Zr6Ta6N (Fd-3m) (no spin) was studied in DFT-r2SCAN, where its ρ_calc equals 10.88 g/cm³, its atomisation energy per atom equals 6.91 eV per atom and its density of states at the Fermi energy equals 0.981 per eV per atom.
Within r²SCAN+rVV10, the (21-30) surface of Zr5SiSb3 (P63/mcm) is found to have a surface energy σ of 1.59 J/m^2.
Within r²SCAN+rVV10, La5Pt2O12 (#12) (remark: the magnetic order is undecided) is found to have a maximum atomic magnetic moment μ_max of 0.17 μB, a magnetic polarization J of 0.04 T and an energy of the lowest non-ferromagnetic order relative to the ferromagnetic state of 0.0 meV per magnetic atom.
Within r²SCAN+U, Mg2V4O9 (Cc) is found to have a bulk modulus K of 195 GPa.
The (100) surface of HfSeI (#131) was studied in r²SCAN+rVV10, where its vacuum work function equals 5.34 eV.
Dy2SnS5 (#55) was studied in DFT-r2SCAN, where its ρ_calc equals 6.03 g/cm³ and its energy relative to competing phases equals 22 meV per atom.
Sr10O(PO4)6 (P3) was studied in DFT-HSE06, where its net spin moment equals 0.00 Bohr magnetons per atom.
AgCdInSe3 (#8) was studied in r²SCAN+rVV10, where its ρ_calc equals 5.67 g/cm³, its energy relative to competing phases equals 14 meV per atom and its atomisation energy per atom equals 3.10 eV per atom.